Simulation summary

## MnCu3N in Pm-3m, no. 221
optB86b-vdW results
electronic density of states near the Fermi level (within about 0.4 eV): 0.680 states/eV per atom
spin polarization ratio near the Fermi energy: -50.14 %
largest atomic spin magnetic moment: 3.732 μB

## MgSe2 in C2/m, (010) surface, 8.9 Å film
HISS+SOC results
electron affinity (EA): 4.5 eV

## RbSrCl2Br in P4/mbm, no. 127
PBEsol results
C33: 55.95 GPa
C44: 7.07 GPa
VRH Poisson's ratio: 0.305
aggregate compressional wave velocity VP: 3.277 km s⁻¹
shear sound speed (polycrystalline): 1.736 km s⁻¹
elastic Debye temperature θD: 177.6 K

## Ba3SrSnS5 in Cm, no. 8
LDA results
remark: doubtful
mh* (harmonic average over directions): 0.428 m_e